Simulation summary

PdNiSi2 in #31 / GGA-PBEsol (remark: without LO-TO splitting) / ω_max(Γ) 435 1/cm